{"formula": "orthorhombic B2MoNb", "sg": "Amm2", "xc": "vdW-DF-cx", "atomic volume [Å3/atom]": 11}
{"formula": "triclinic AgCu2O4", "sg": "P-1", "case": "P-1-ordered, unlike-pair fraction 67%", "xc": "MACE-MPA-0 (machine-learned potential)", "atomic volume [Å3/atom]": 14}
{"formula": "rhombohedral Co4TaTi3", "sg": "R-3m", "xc": "DFT-PBEsol", "atomic volume [Å3/atom]": 13}
{"formula": "trigonal CsGeI6Sb", "sg": "P-31m", "xc": "hybrid DFT (HSE06)", "atomic volume [Å3/atom]": 49}
{"formula": "tetragonal ordered Hf0.5Zr0.5B", "sg": "P4/mmm", "xc": "PET-MAD-S 1.6 (machine-learned potential)", "atomic volume [Å3/atom]": 14}
{"formula": "monoclinic Hf2La2O7", "sg": "P21", "xc": "DFT (r2SCAN)", "atomic volume [Å3/atom]": 14}
{"formula": "trigonal C2HfNb3P2", "sg": "P3m1", "xc": "MACE-MPA-0 (machine-learned potential)", "atomic volume [Å3/atom]": 14}
{"formula": "trigonal ordered W0.5Mo0.5S0.5SeTe0.5", "sg": "P3m1", "case": "biaxial ε∥ = -2%, (0001) plane", "xc": "rev-vdW-DF2", "atomic volume [Å3/atom]": 20}
{"formula": "hexagonal BiIn2O6Y", "sg": "P-6m2", "xc": "hybrid DFT (HSE06)", "atomic volume [Å3/atom]": 15}
{"formula": "tetragonal Ge2IrRhSr", "sg": "I-4m2", "case": "biaxial ε∥ = +0.5%, (110) plane", "xc": "vdW-DF-cx", "atomic volume [Å3/atom]": 19}
{"formula": "tetragonal Ge3W5", "sg": "I4/mcm", "xc": "CHGNet 0.3.0 (machine-learned potential)", "atomic volume [Å3/atom]": 16}
{"formula": "rhombohedral Ta2W3", "sg": "R-3m", "case": "-3% axial strain in the [0001] direction", "xc": "vdW-DF-cx", "atomic volume [Å3/atom]": 16}
{"formula": "Ba2HfZrSb4", "sg": "P2/m", "xc": "DFT-PBEsol", "atomic volume [Å3/atom]": 31}
{"formula": "tetragonal Co4Fe3Ge", "sg": "P4/mmm", "xc": "DFT-PBEsol", "atomic volume [Å3/atom]": 11}
{"formula": "trigonal ordered LiTaSe0.5S1.5", "sg": "P3m1", "xc": "MACE-MPA-0 (machine-learned potential)", "atomic volume [Å3/atom]": 17}
{"formula": "orthorhombic GeTaV", "sg": "Imma", "xc": "PET-OMat-S (machine-learned potential)", "atomic volume [Å3/atom]": 15}
{"formula": "orthorhombic BCU", "sg": "Cmcm", "xc": "hybrid DFT (HSE06)", "atomic volume [Å3/atom]": 11}
{"formula": "Ba2HgS3", "sg": "Pnma", "xc": "hybrid DFT (HSE06)", "atomic volume [Å3/atom]": 29}
{"formula": "tetragonal ordered Cs0.5K0.5HBr2", "sg": "I422", "xc": "TPSSh", "atomic volume [Å3/atom]": 34}
{"formula": "Pd7Ge4", "sg": "Imm2", "xc": "MACE-MPA-0 (machine-learned potential)", "atomic volume [Å3/atom]": 16}
{"formula": "tetragonal MgPb4SSe4", "sg": "I4/m", "xc": "SG4", "atomic volume [Å3/atom]": 26}
{"formula": "rhombohedral CrF6Ga", "sg": "R-3", "xc": "DFT-PBEsol", "atomic volume [Å3/atom]": 12}
{"formula": "LiO2I", "sg": "Cmcm", "xc": "MACE-MPA-0+D3(BJ) (machine-learned potential)", "atomic volume [Å3/atom]": 16}
{"formula": "hexagonal N2Sc3Sn", "sg": "P63/mmc", "xc": "DFT (LDA)", "atomic volume [Å3/atom]": 14}